First-principles data

## initially bare Al(111), then modified (added O: 14.5 per nm²), recoil ejection of O from the surface, kick along the outward normal to the O atom, which has 3 O-Al bonds to the surface and is outermost, 0.83 nm² cell at 0 K, one trajectory after a recoil of 11.43 eV
r2SCAN molecular dynamics results
O rise (t = 4.69 fs): 0.54 angstrom
O rise (t = 10.04 fs): 1.07 angstrom
O rise (t = 15.58 fs): 1.51 angstrom
O rise (t = 24.03 fs): 2.04 angstrom
O rise (t = 34.04 fs): 2.57 angstrom
O rise (t = 43.59 fs): 3.02 angstrom